DFT results

AgGaO2 [Pna21]
functional: hybrid DFT (HSE06)
complexity factor of the electrons in HSE06: 1
electron mass in HSE06, in the lightest direction: 0.26 mₑ
electron mass in HSE06, in the heaviest direction: 0.31 mₑ
assured complexity factor of the electrons in HSE06: 1
assured density-of-states mass of the electrons in HSE06: 0.28 mₑ
least vertical distance from the electrons' band to the next, near its edge, in HSE06, up to 5 eV: 3.89 eV

TiAs<sub>2</sub>O<sub>7</sub> [C2/c, monoclinic]
functional: hybrid DFT (HSE06)
computed band gap: 4.58 eV

BaGd<sub>7</sub>Sc<sub>8</sub>O<sub>15</sub>F(010) slab [Cm, monoclinic]
functional: DFT (r2SCAN)
surface energy: 1.09 J/m²

MgCu2Si2 [I4/mmm]
functional: DFT (r2SCAN)
bulk modulus: 109 GPa

YFe<sub>4</sub>P<sub>2</sub> [P4<sub>2</sub>/mnm, tetragonal]
functional: DFT (r2SCAN)
energy of formation: -0.64 eV per atom

NdCo9Si4 [I4/mcm], (110) surface
functional: RPBE
adsorption energy of O by RPBE: -1.03 eV

scheelite-type HfGeO<sub>4</sub>
functional: r²SCAN+rVV10
shear modulus: 106 GPa
Young's modulus: 278 GPa

KZr<sub>18</sub>C<sub>9</sub>Br<sub>18</sub> [P-3m1, trigonal]
functional: DFT (r2SCAN)
bulk modulus: 27 GPa